Task: estimate the r²SCAN, under hydrostatic pressure result for CoAl3O6 (P2, No. 3).
Answer: bulk modulus under hydrostatic pressure 260 GPa